1. Pca2_1 ZrO₂ (001) slab in vacuum (6 cation layers), polar axis c, 1×2 cell, 2 OH⁻ on the positive face and 2 H⁺ on the negative face, co-doped with 1 Nb for Zr and 1 N for O per 53 Å² cell, dopants in the outermost cation layer at the positive face: PBEsol on r2SCAN+rVV10 geometries (remark: not checked against measurements; includes a lasting rearrangement of the host) E_sol, Nb from monoclinic NbON, monoclinic ZrO₂ given off -0.567 eV per Nb